With r2SCAN+rVV10, we obtain for Ba<sub>2</sub>MgS<sub>3</sub> [Pnma] a net magnetization of 0.00 μB per atom.